Calculated properties

Calculations on gadolinium oxytelluride (space group No. 139) with DFT (r2SCAN) yield a crystallographic density D$_x$ of 7.95 g/cm3, an energy relative to the most stable decomposition products of -146 meV per atom and an energy of cohesion of 6.39 eV atom⁻¹.

Calculations on Sn3TeSe2 (space group P21/c) with r²SCAN+rVV10 yield a crystallographic density D$_x$ of 6.11 g/cm3, an energy relative to the most stable decomposition products of 16 meV per atom and an energy of cohesion of 3.45 eV atom⁻¹.

Calculations on Bi$_2$AsS$_2$ (space group No. 12) with r²SCAN+rVV10 yield a net spin moment of 0.00 Bohr magnetons per atom.

Calculations on the (11$\bar{2}$2) Sc$_{14}$LiNa$_6$As$_7$S$_{14}$ surface (space group No. 147) with r²SCAN+rVV10 yield a surface energy per unit area of 0.86 J/m².

Calculations on Si$_{16}$BC$_{14}$N (space group No. 25) (temperature: 300, grain: 20) with DFT (r2SCAN) yield a phonon thermal conductivity along the c axis at room temperature from r2SCAN Boltzmann transport calculations of 270.56 W/mK.

Calculations on BeSiS$_3$ (space group No. 136) with DFT (r2SCAN) yield a R(58.4 nm) from TDDFT of 15.0 %, a R(30.4 nm) from TDDFT of 0.29 %, an attenuation length at a wavelength of 58.4 nm from time-dependent DFT of 16.0 nm and an attenuation length at a wavelength of 30.4 nm from time-dependent DFT of 291.3 nm.

With DFT (r2SCAN), we obtain for Li2ScHO2 (space group P-3m1) a bulk modulus B of 82 GPa.

Calculations on Li$_3$SrC$_{16}$BO$_3$ (space group No. 187) with DFT (r2SCAN) yield a net spin moment of 0.00 Bohr magnetons per atom.